Simulation summary

Compound, System, Functional, Remark, Result
"splitting of surface-bound SiBr3 into surface-bound SiBr2 and one bromine adatom on the silicon/titanium-terminated (131) face of C54 TiSi2 (a-axis shortest, c-axis longest)", -, harmonic transition-state theory on RPBE//rev-vdW-DF2, a reactant or product has no intact minimum; further bonds break past the saddle, log10 of the forward rate constant in s⁻¹ (200 °C) 12.1; log10 of the forward rate constant in s⁻¹ (300 °C) 12.2; log10 of the forward rate constant in s⁻¹ (400 °C) 12.3
"loss of one H atom from adsorbed CH3C(N)NC(CH2)O to the Cu(111) surface, leaving CH3C(N)NC(CH)O* and H*", -, harmonic transition-state theory on r2SCAN+rVV10//rev-vdW-DF2, the same calculation in rev-vdW-DF2 missed its lab check on barriers, "log10 of the forward rate constant in s⁻¹ (200 °C) 0.4; log10 of the forward rate constant in s⁻¹ (300 °C) 2.7; log10 of the forward rate constant in s⁻¹ (400 °C) 4.3; log10 of the backward rate constant in s⁻¹ (300 °C, per site at unit coverages) 7.6"
CHOH* → COH* + H* on Ru/Si-terminated RuSi(110) with the CsCl structure, -, harmonic transition-state theory on optB88-vdW//rev-vdW-DF2, the same calculation in rev-vdW-DF2 missed its lab check on barriers, "log10 of the forward rate constant in s⁻¹ (200 °C) 6.1; log10 of the forward rate constant in s⁻¹ (300 °C) 7.2; log10 of the forward rate constant in s⁻¹ (400 °C) 8.0; log10 of the backward rate constant in s⁻¹ (300 °C, per site at unit coverages) 7.9"
the reaction Ta(CH3)F4* + H* → TaF4* + CH4* on Al-terminated Al3Ta(110), -, harmonic transition-state theory on RPBE//rev-vdW-DF2, a lower minimum lies just before the saddle, "log10 of the forward rate constant in s⁻¹ (200 °C, per site at unit coverages) 9.2; log10 of the forward rate constant in s⁻¹ (300 °C, per site at unit coverages) 9.9; log10 of the forward rate constant in s⁻¹ (400 °C, per site at unit coverages) 10.3"
surface reaction CHCHC* → CHC* + CH* on the Si termination of TiSi(210) indexed with b < c < a, -, harmonic transition-state theory on rev-vdW-DF2, this method missed its lab check on barriers, "log10 of the forward rate constant in s⁻¹ (200 °C) -0.9; log10 of the forward rate constant in s⁻¹ (300 °C) 1.6; log10 of the forward rate constant in s⁻¹ (400 °C) 3.3; log10 of the backward rate constant in s⁻¹ (300 °C, per site at unit coverages) 6.1"
the reaction CH3C(O)CC(CH2)O* + O* → CH3C(O)CC(CH)O* + OH* on Mo(110), -, harmonic transition-state theory on RPBE//rev-vdW-DF2, -, "log10 of the forward rate constant in s⁻¹ (200 °C, per site at unit coverages) -5.0; log10 of the forward rate constant in s⁻¹ (300 °C, per site at unit coverages) -1.9; log10 of the forward rate constant in s⁻¹ (400 °C, per site at unit coverages) 0.3; log10 of the backward rate constant in s⁻¹ (300 °C, per site at unit coverages) 7.6"
the reaction CH2NH* → CH2* + NH* on Al/Rh-terminated RhAl(110), -, harmonic transition-state theory on r2SCAN+rVV10//rev-vdW-DF2, the same calculation in rev-vdW-DF2 missed its lab check on barriers, "log10 of the forward rate constant in s⁻¹ (200 °C) 3.5; log10 of the forward rate constant in s⁻¹ (300 °C) 5.2; log10 of the forward rate constant in s⁻¹ (400 °C) 6.5; log10 of the backward rate constant in s⁻¹ (300 °C, per site at unit coverages) 2.8; log10 of the reaction probability per collision from the gas (300 °C) -0.2"
reaction Ru(PhEt)(chd)* → Ru(PhEt)* + chd* on Ru(0001) precovered with 10.1 H per nm², "1.59 nm² cell, PhEt: ethylbenzene, chd: 1,3-cyclohexadiene", harmonic transition-state theory on r2SCAN+rVV10//rev-vdW-DF2, "the same calculation in rev-vdW-DF2 missed its lab check on clean surfaces' barriers; the search may have missed a lower arrangement of the layer; only an estimate, as no saddle converged; may be too fast, as any rise to the separated fragments isn't counted", "log10 of the forward rate constant in s⁻¹ (200 °C) -26.3; log10 of the forward rate constant in s⁻¹ (300 °C) -19.0; log10 of the forward rate constant in s⁻¹ (400 °C) -13.9; log10 of the reaction probability per collision from the gas (300 °C, if the layer doesn't block it) -19.4"
the reaction H2O* → OH* + H* on Co(0001), -, harmonic transition-state theory on rev-vdW-DF2, this method missed its lab check on barriers, "log10 of the forward rate constant in s⁻¹ (200 °C) 4.8; log10 of the forward rate constant in s⁻¹ (300 °C) 6.1; log10 of the forward rate constant in s⁻¹ (400 °C) 7.0; log10 of the backward rate constant in s⁻¹ (300 °C, per site at unit coverages) 0.7; log10 of the reaction probability per collision from the gas (300 °C) -5.3"
reaction IrCp(CO)2* → Ir(CO)2* + (Cp)* on Ir(111), -, harmonic transition-state theory on rev-vdW-DF2, this method missed its lab check on barriers, "log10 of the forward rate constant in s⁻¹ (200 °C) 9.0; log10 of the forward rate constant in s⁻¹ (300 °C) 9.7; log10 of the forward rate constant in s⁻¹ (400 °C) 10.2; log10 of the backward rate constant in s⁻¹ (300 °C, per site at unit coverages) 7.1; log10 of the reaction probability per collision from the gas (300 °C) 0.0"
elementary step CH3NCCH2* + * → CH2CNCH2* + H* on RuAl(100) with Al termination, -, harmonic transition-state theory on RPBE//rev-vdW-DF2, "the barrier may be too low, as DFT didn't follow the whole path", "log10 of the forward rate constant in s⁻¹ (200 °C) 3.7; log10 of the forward rate constant in s⁻¹ (300 °C) 5.4; log10 of the forward rate constant in s⁻¹ (400 °C) 6.6; log10 of the backward rate constant in s⁻¹ (300 °C, per site at unit coverages) 7.5; log10 of the reaction probability per collision from the gas (300 °C) -0.2"
dissociation step *CH2CH → *CH2 + *CH on the (111) facet of Ni, -, harmonic transition-state theory on RPBE//rev-vdW-DF2, -, "log10 of the forward rate constant in s⁻¹ (200 °C) 4.2; log10 of the forward rate constant in s⁻¹ (300 °C) 5.8; log10 of the forward rate constant in s⁻¹ (400 °C) 6.8; log10 of the backward rate constant in s⁻¹ (300 °C, per site at unit coverages) 6.0"
reaction Ti(N(CH3)2)2Cl2* + Al(N(CH3)2)2* → Al(N(CH3)2)2Cl* + Ti(N(CH3)2)2Cl* on Al-terminated γ-TiAl(110), -, harmonic transition-state theory on rev-vdW-DF2, "this method missed its lab check on barriers; close to its periodic image, so may depend on the cell's size; a lower minimum lies just before the saddle", "log10 of the forward rate constant in s⁻¹ (200 °C, per site at unit coverages) 7.7; log10 of the forward rate constant in s⁻¹ (300 °C, per site at unit coverages) 8.7; log10 of the forward rate constant in s⁻¹ (400 °C, per site at unit coverages) 9.4"
reaction CCHCHCHC* → CHCHCHC* + C* on Si-terminated hexagonal MoSi2(10-11), -, harmonic transition-state theory on r2SCAN+rVV10//rev-vdW-DF2, "the same calculation in rev-vdW-DF2 missed its lab check on barriers; the saddle has no imaginary mode on a rigid slab; the surface itself rearranges; the barrier may be too low, as DFT didn't follow the whole path", "log10 of the forward rate constant in s⁻¹ (200 °C) -5.0; log10 of the forward rate constant in s⁻¹ (300 °C) -2.0; log10 of the forward rate constant in s⁻¹ (400 °C) 0.2; log10 of the backward rate constant in s⁻¹ (300 °C, per site at unit coverages) -1.6"
the reaction H2O* + F* → HF* + OH* on Al-terminated θ-CuAl2(001), -, harmonic transition-state theory on optB88-vdW//rev-vdW-DF2, the same calculation in rev-vdW-DF2 missed its lab check on barriers; a lower minimum lies just before the saddle, "log10 of the forward rate constant in s⁻¹ (200 °C, per site at unit coverages) 6.3; log10 of the forward rate constant in s⁻¹ (300 °C, per site at unit coverages) 7.6; log10 of the forward rate constant in s⁻¹ (400 °C, per site at unit coverages) 8.5"
breakdown of CCN already adsorbed on Co/Si-terminated CoSi(100) into CN* and adsorbed C, -, harmonic transition-state theory on r2SCAN+rVV10//rev-vdW-DF2, the same calculation in rev-vdW-DF2 missed its lab check on barriers; the slab's lower magnetic state isn't used, log10 of the forward rate constant in s⁻¹ (200 °C) -6.1; log10 of the forward rate constant in s⁻¹ (300 °C) -2.6; log10 of the forward rate constant in s⁻¹ (400 °C) -0.2
decomposition of adsorbed cyclic CH(SiCl2)CHCHCHCH to adsorbed cyclopentadienyl and adsorbed SiCl2 on the silicon-terminated (011) surface of RhSi in the MnP structure (axes ordered b < a < c), -, harmonic transition-state theory on rev-vdW-DF2, this method missed its lab check on barriers, "log10 of the forward rate constant in s⁻¹ (200 °C) 3.7; log10 of the forward rate constant in s⁻¹ (300 °C) 5.5; log10 of the forward rate constant in s⁻¹ (400 °C) 6.8; log10 of the backward rate constant in s⁻¹ (300 °C, per site at unit coverages) 9.1"
the reaction MoO(NH)(OH)* → MoO2(NH)* + H* on Mo/N-terminated β-Mo2N(001), -, harmonic transition-state theory on rev-vdW-DF2, this method missed its lab check on barriers; the program warned about an electronic state, "log10 of the forward rate constant in s⁻¹ (200 °C) 6.2; log10 of the forward rate constant in s⁻¹ (300 °C) 7.4; log10 of the forward rate constant in s⁻¹ (400 °C) 8.3; log10 of the backward rate constant in s⁻¹ (300 °C, per site at unit coverages) 1.2"
the reaction Rh(CH2CHCHCH2)(Cp)* → Rh(CH2CHCHCH)(Cp)* + H* on Rh(111), -, harmonic transition-state theory on optB88-vdW//rev-vdW-DF2, the same calculation in rev-vdW-DF2 missed its lab check on barriers; DFT didn't follow the whole path, "log10 of the forward rate constant in s⁻¹ (200 °C) 6.3; log10 of the forward rate constant in s⁻¹ (300 °C) 7.4; log10 of the forward rate constant in s⁻¹ (400 °C) 8.1; log10 of the backward rate constant in s⁻¹ (300 °C, per site at unit coverages) 1.5; log10 of the reaction probability per collision from the gas (300 °C) 0.0"
reaction SiOH* → OH* + Si* on Si-terminated tetragonal WSi2(112), -, harmonic transition-state theory on RPBE//rev-vdW-DF2, "no saddle, as the path falls straight to the products", "log10 of the forward rate constant in s⁻¹ (200 °C) 9.0; log10 of the forward rate constant in s⁻¹ (300 °C) 9.6; log10 of the forward rate constant in s⁻¹ (400 °C) 10.0; log10 of the backward rate constant in s⁻¹ (300 °C, per site at unit coverages) 4.1"
bond-breaking step that turns adsorbed C2H6 into adsorbed C2H5 plus hydrogen adatom on Al/Ni-terminated NiAl(110), -, harmonic transition-state theory on rev-vdW-DF2, this method missed its lab check on barriers, "log10 of the forward rate constant in s⁻¹ (200 °C) -1.1; log10 of the forward rate constant in s⁻¹ (300 °C) 1.1; log10 of the forward rate constant in s⁻¹ (400 °C) 2.6; log10 of the backward rate constant in s⁻¹ (300 °C, per site at unit coverages) 7.3; log10 of the reaction probability per collision from the gas (300 °C) -11.2"
reaction Co(tmeda)* → Co* + tmeda* on Si-terminated CoSi2(111), tmeda: tetramethylethylenediamine, harmonic transition-state theory on rev-vdW-DF2, this method missed its lab check on barriers, "log10 of the forward rate constant in s⁻¹ (200 °C) 6.6; log10 of the forward rate constant in s⁻¹ (300 °C) 7.7; log10 of the forward rate constant in s⁻¹ (400 °C) 8.5; log10 of the backward rate constant in s⁻¹ (300 °C, per site at unit coverages) 9.1"
the reaction Al(CH3CH(CH3)O)I2* → AlI2* + CH3CH(CH3)O* on Al-terminated Al3Ti(110), -, harmonic transition-state theory on r2SCAN+rVV10//rev-vdW-DF2, the same calculation in rev-vdW-DF2 missed its lab check on barriers, "log10 of the forward rate constant in s⁻¹ (200 °C) 3.5; log10 of the forward rate constant in s⁻¹ (300 °C) 5.1; log10 of the forward rate constant in s⁻¹ (400 °C) 6.3; log10 of the backward rate constant in s⁻¹ (300 °C, per site at unit coverages) 8.5; log10 of the reaction probability per collision from the gas (300 °C) 0.0"
reaction Ni(Me-amd)* → Ni(CH3NC(CH2)NCH3)* + H* on Si-terminated NiSi2(111), "Me-amd: N,N'-dimethylacetamidinate", harmonic transition-state theory on r2SCAN+rVV10//rev-vdW-DF2, the same calculation in rev-vdW-DF2 missed its lab check on barriers, "log10 of the forward rate constant in s⁻¹ (200 °C) -2.9; log10 of the forward rate constant in s⁻¹ (300 °C) -0.4; log10 of the forward rate constant in s⁻¹ (400 °C) 1.5; log10 of the backward rate constant in s⁻¹ (300 °C, per site at unit coverages) 7.4"